Calculated properties

| formula | case | method | remark | quadrupole coupling C_Q of ¹⁷O [MHz] |
|---|---|---|---|---|
| low-density a-InGaZnO4 (ρ = 5.24 g/cm³) | O atom (bonded to 1 In, 2 Ga and 1 Zn; to 1 In and 2 Ga without the defect; 2.95 Å from the defect) at an O vacancy holding one H (charge -1; as H on metal; the missing O was bonded to 2 In and 1 Zn; nearest metals In at 1.6 Å, In at 1.8 Å, Zn at 2.2 Å, Zn at 2.6 Å and In at 3.4 Å) | HSE06 on r²SCAN geometries | such values missed their lab check; a learned potential made the glass; metals trap two of the electrons, and in HSE06 such forms are almost never as stable as charge +1 | -3.49 |